compound & symmetry & system & method & remark & result \\
\hline
pair of neutral Mo and Sb atoms in vacuum & - & lowest-lying state found, taken as positive with the positive pole at Sb & scalar-relativistic r²SCAN & - & dipole moment (0.8 Å apart) -0.40 D; dipole moment (0.9 Å apart) -0.48 D; dipole moment (1 Å apart) -0.40 D; dipole moment (1.1 Å apart) -0.11 D; dipole moment (1.2 Å apart) -0.05 D; dipole moment (1.3 Å apart) -0.28 D \\
gallium nitride & - & Ni interstitial (Ni$_{\mathrm{i}}$), charge +1, spin 1/2, about Cs symmetry, nucleus: Ga with 4 N at 1.90 to 2.10 Å and 1 Ni at 2.31 Å, 2.31 Å from the atom with the most spin, mean of 2 alike & PBEsol on HSE06 geometries & the sign means little, as η is near 1 & quadrupole coupling eQVzz/h of ⁶⁹Ga 33.5 MHz \\
cleavage of the CoOCl–Cl bond in gas-phase CoOCl$_2$ & - & - & B2GP-PLYP-D3(BJ)//ωB97X-D3(BJ) & not checked against measurements; the double hybrid and the other functionals disagree & bond dissociation energy at 0 K 0.80 eV \\
amorphous InGaZnO4 & - & O atom (bonded to 2 In and 2 Ga; 3.52 Å from the defect) at an O vacancy (charge +2; the missing O was bonded to 2 In, 1 Ga and 1 Zn; nearest metals In at 2.3 Å, In at 2.3 Å, Zn at 2.5 Å, Ga at 2.9 Å and Ga at 3.2 Å) & LAK on r²SCAN geometries & such values missed their lab check; a learned potential made the glass; the sign means little, as η is near 1 & quadrupole coupling C_Q of ¹⁷O 2.44 MHz \\
N$_2$H$_4$ adsorbed on (CH$_3$)$_3$CN-precovered Mo(110) with 1.7 (CH$_3$)$_3$CN per nm² & - & slab area 1.75 × 10⁻¹⁴ cm² per cell & rev-vdW-DF2 & - & shortest bond from adsorbate N to surface Mo 2.28 Å; N-H bond length within the adsorbate 1.03 Å; N-N bond length within the adsorbate 1.47 Å \\
adlayer of NiCp on Al/Ni-terminated NiAl(110) & - & slab area 0.94 × 10⁻¹⁴ cm² per cell & rev-vdW-DF2 & - & work function (4.3 per nm²) 4.15 eV; mean Bader charge per adsorbate (4.3 per nm²) -0.62 e \\
pristine Cu(111) & - & full inhibitor layer of aniline (bound by aniline → C6H6N* + ½ H2), 1.48 nm² supercell, coverage of 5.4 molecules/nm² & rev-vdW-DF2//r²SCAN+rVV10 & r2SCAN+rVV10 missed its lab check on layers' densities and losses; the full layer is unfavourable at 200 °C and 100 Pa & mean reaction energy per molecule -0.05 eV; reaction energy of putting back the most weakly held molecule 0.28 eV \\
rutile germanium dioxide & P4$_2$/mnm & Mg interstitial (Mg$_{\mathrm{i}}$) & DD-RSH-CAM + a hydrogenic model with r²SCAN's band mass & a lower state may be missing; the host's gap may be too wide; this method missed its lab check & transition level above valence band (+2/+1) 5.15 eV; transition level below conduction band (+2/+1) 0.09 eV; transition level above valence band (+1/0) 5.21 eV; transition level below conduction band (+1/0) 0.02 eV \\